Simulation summary

Compound & Symmetry & Theory & Enthalpy of formation [eV/atom] \\
\hline
Pr$_{17}$Dy$_6$LuO$_{36}$ & P1 & DFT-r2SCAN & -3.7 \\
Heusler Ni$_2$ZrGa & Fm$\bar{3}$m & DFT (LDA) & -0.6 \\
La5O2NS4 & C2/m & DFT-r2SCAN & -2.8 \\
Ir$_3$Ge$_4$ & C2/m & DFT-r2SCAN & -0.3 \\
Ca$_2$Pd$_3$Ge & R$\bar{3}$m & DFT-r2SCAN & -0.8 \\
Dy$_2$Ni$_2$Cu & Immm & DFT-r2SCAN & -0.4 \\
Ag$_3$PSe$_4$ & Pmn2$_1$ & DFT-r2SCAN & -0.2 \\
Pd$_5$Sn$_2$ & Pnma & DFT-r2SCAN & -0.5 \\
Tm3S4 & Cmmm & DFT-r2SCAN & -2.4 \\
LiZn$_2$V$_3$O$_8$ & C2/m & r²SCAN+rVV10 & -2.4 \\
schafarzikite-type CoSb$_2$O$_4$ & - & r²SCAN+U & -1.5 \\
SrCoGe2O6 & C2/c & r²SCAN+U & -2.2 \\
Ag16CuHg8Sn7Se8S24 & Cm & r²SCAN+rVV10 & -0.2 \\
SnHPO$_4$ & P2$_1$/c & r²SCAN+rVV10 & -1.9 \\
HfMoO$_4$ & C2/m & DFT-r2SCAN & -2.8 \\
GdRhTe & F$\bar{4}$3m & r²SCAN+rVV10 & -1.2 \\
Pd$_5$InAl$_2$ & Cmmm & DFT-r2SCAN & -0.7 \\
HfWRe & Imma & DFT-r2SCAN & -0.3 \\
Pb$_3$(BO$_3$)$_2$ & C2/m & DFT-r2SCAN & -1.9 \\
Ni$_3$S$_8$ & R$\bar{3}$ & r²SCAN+rVV10 & -0.3 \\
PaMnGe & C2/m & DFT-r2SCAN & -0.4 \\
HfNi$_{15}$Sn$_4$ & P4/mmm & DFT-r2SCAN & -0.2 \\
Li2HgSnSe4 & I-42m & r²SCAN+rVV10 & -0.8 \\
Cu2GaAlTe4 & I-4 & r²SCAN+rVV10 & -0.4 \\